Simulation summary

Y-Cu-Ga compound Y2Cu2Ga (C2/c), (0 1 0)-oriented surface, 8.1 Å thick film | DFT-PBEsol | specific surface energy 1.42 J/m²
Mg3Hg2Se5 (I-4m2), (100) surface, 6.4 Å film | MS1 (remark: doubtful: it includes the strain energy of another functional's geometry) | specific surface energy 0.36 J/m²
KCNS (Pbcm), (0 1 0)-oriented surface, 16.4 Å thick film | PET-OMat-S (machine-learned potential) | specific surface energy 0.14 J/m²
ordered MoSi1.5Ge0.5 (Amm2), (0 1 0)-oriented surface, 6.8 Å thick film | DFT-PBEsol | specific surface energy 2.27 J/m²
Ba3O (barium oxide) (Cmme), (1 1 0)-oriented surface, 9.0 Å thick film | SevenNet-0 (machine-learned potential) | specific surface energy 0.15 J/m²
Co-Ni compound CoNi5 (P-6m2), (11-20)-oriented surface, 3.7 Å thick film | MEAM (force field) | specific surface energy 1.94 J/m²
Ba-Au compound BaAu2 (I4_1/amd), (1 1 0)-oriented surface, 7.8 Å thick film | DFT (r2SCAN) | specific surface energy 0.53 J/m²
PbSn2Te3 (lead tin telluride) (Immm), (1 0 0)-oriented surface, 9.0 Å thick film | DFT-PBEsol | specific surface energy 0.28 J/m²
LiBaP (lithium barium phosphide) (P6_3/mmc), (11-20)-oriented surface, 6.7 Å thick film | MACE-MPA-0 (machine-learned potential) | specific surface energy 0.76 J/m²
SrCa2Te3 (strontium calcium telluride) (Immm), (0 0 1)-oriented surface, 13.6 Å thick film | DFT-PBEsol | specific surface energy 0.71 J/m²
Hf-Pd-Ni-Al compound HfPdNiAl (P6_3mc), (10-10)-oriented surface, 10.8 Å thick film | r2SCAN+rVV10 | specific surface energy 2.69 J/m²
LaCuIrGe2 (I-4m2), (100) surface, 8.3 Å film | BEEF-vdW (remark: doubtful: it includes the strain energy of another functional's geometry) | specific surface energy 1.07 J/m²
Zr-Ru-Fe compound Zr3RuFe2 (P4/mmm), (1 0 1)-oriented surface, 9.0 Å thick film | hybrid DFT (HSE06) (remark: doubtful: it includes the strain energy of another functional's geometry) | specific surface energy 2.32 J/m²
BaAg2GaGe (barium silver gallium germanide) (P4/nmm), (1 0 0)-oriented surface, 6.8 Å thick film | DFT (LDA) | specific surface energy 1.07 J/m²
MgZn2P2 (magnesium zinc phosphide) (P-3m1), (11-20)-oriented surface, 7.8 Å thick film | MACE-MPA-0 (machine-learned potential) | specific surface energy 0.69 J/m²
Ca-Au-Zn compound CaAuZn3 (I4mm), (1 0 0)-oriented surface, 8.1 Å thick film | WC (remark: doubtful: it includes the strain energy of another functional's geometry) | specific surface energy 1.25 J/m²
TlHfS2F (P2_1/m), (0 1 0)-oriented surface, 7.3 Å thick film | SevenNet-l3i5 (machine-learned potential) | specific surface energy 0.32 J/m²
Mg3PtPd2Ga3 (P-62m), (10-10) surface, 18.0 Å film | TM (remark: doubtful: it includes the strain energy of another functional's geometry) | specific surface energy 1.46 J/m²
Ta-Co-Al compound Ta2CoAl3 (P6_3/mmc), (10-10)-oriented surface, 13.2 Å thick film | DFT (r2SCAN) | specific surface energy 2.22 J/m²
SrCrF6 (R-3m), (11-20) surface, 7.1 Å film | vdW-DF2 (remark: doubtful: it includes the strain energy of another functional's geometry) | specific surface energy 0.28 J/m²
SrAgCrTe3 (strontium silver chromium telluride) (P2_1/m), (0 1 0)-oriented surface, 4.2 Å thick film | DFT-PBEsol | specific surface energy 0.41 J/m²
Ta5WMo6 (Immm), (001) surface, 6.8 Å film | EAM (force field) | specific surface energy 2.17 J/m²
Ba2MgAu (P4/mmm), (110) surface, 8.5 Å film | DFT-PBEsol | specific surface energy 0.48 J/m²
CaZnGe (calcium zinc germanide) (P6_3/mmc), (11-20)-oriented surface, 6.4 Å thick film | r2SCAN+rVV10 | specific surface energy 1.35 J/m²